At the r²SCAN level, Pd5MnS [#123] shows a stiffness matrix element C11 of 213 GPa, a stiffness matrix element C12 of 141 GPa, a stiffness matrix element C13 of 119 GPa, a stiffness matrix element C33 of 226 GPa, a stiffness matrix element C44 of 43.8 GPa and a stiffness matrix element C66 of 79.0 GPa. According to r²SCAN, La2MgZn2 [Cmmm] has a stiffness matrix element C44 of 20.4 GPa, a stiffness matrix element C55 of 22.3 GPa and a stiffness matrix element C66 of 33.9 GPa. According to r²SCAN, Cu2Sr3Si4 [#12] has a stiffness matrix element C46 of -6.0 GPa. According to r²SCAN, Sc8PSe4S3 [#166] has a stiffness matrix element C11 of 161 GPa, a stiffness matrix element C12 of 56.4 GPa, a stiffness matrix element C13 of 64.2 GPa, a stiffness matrix element C33 of 157 GPa, a stiffness matrix element C44 of 73.3 GPa and a stiffness matrix element C14 of -25.1 GPa.